crystal  symmetry  case  functional  result
triclinic BaIrO₅  P1̄  (001) surface plane, t_film = 13.2 Å  PBEsol  γ_surf 0.4 J/m2
rhombohedral CsO₃Br  R3m  (112̄0) surface plane, t_film = 16.1 Å  HISS+SOC  ionization potential (IP) 8.0 eV